First-principles data

We ran HSE06 on Al- or Ga-site Si at the AlAs-on-GaAs(001) interface (1.56×10¹⁴ atoms/cm²) and found that its energy to transfer the dopant from the GaAs interior to the interface is 0.00 eV, its energy to transfer the dopant from the AlAs interior to the interface is -0.01 eV and its partition energy E_part (in AlAs − in GaAs) is 0.02 eV.
We ran r²SCAN on an Os/BAs(110) Schottky contact and found that its interface energy is 2.00 J m-2.
We ran r2SCAN+rVV10 on R-3m PtTe(0001) on P-31m CaSb2O6(10-11) and found that its minimum interfacial distance is 2.90 Å and its interfacial dipole shift is -0.84 eV.
We ran r²SCAN on Ru substituting for Ni at the NiSi(100)/Si(111) interface (0.65×10¹⁴ atoms/cm²) (remark: an idealized interface; this method failed its lab check) and found that its change in n-type Schottky barrier height (doped − undoped) is 0.05 eV.